First-principles data

Ca2RhZn (Amm2, orthorhombic) | r2SCAN meta-GGA | formation energy: -0.4 eV per atom